Computed values

monoclinic calcium metavanadate (C2/m)
functional: HSE06 hybrid DFT
calculated least direct gap: 4.65 eV
density: 2.90 g/cm³
energy above competing phases: -32 meV/atom

tetragonal Mg₅Rh₃ (P4/mmm)
functional: r²SCAN+rVV10
formation energy: -0.4 eV per atom

monoclinic Li₅TaO₅ (C2/m), C at the O position
functional: r²SCAN, against HSE06's band edges
peak of the defect's emission: 1.68 eV
defect's classical barrier to capture: 0.60 eV

rhombohedral Hf₃ZrO (R3)
functional: r2SCAN meta-GGA
density: 11.58 g/cm³
energy above competing phases: 1 meV/atom
cohesive energy: 6.72 eV/atom
states at Fermi level: 0.24 per eV per atom